Computed values

Formula & System & Method & Remark & Vacancy-hop activation energy relative to Zr self-diffusion (migration barrier difference minus binding energy) [eV] \\
\hline
amorphous ZrB2 with one Zr atom replaced by Ge & arithmetic mean over sites & RPBE on r²SCAN geometries & not checked against measurements; a learned potential made the glass; some hops end in hardly any well; some hops differ from the host atom's; only 2 sites gave a value; sites were chosen for an easy hop of the host's atom & -0.88 \\
amorphous Ni50Zr50 with one Zr atom replaced by Sb & arithmetic mean over sites & DFT-r2SCAN & this method missed its lab check; a learned potential made the glass; only 2 sites gave a value; sites were chosen for an easy hop of the host's atom & 0.13 \\